DFT results

r2SCAN+rVV10 predicts that rhombohedral thallium hexafluoroarsenate (R-3) has a calculated bandgap energy of 5.22 eV.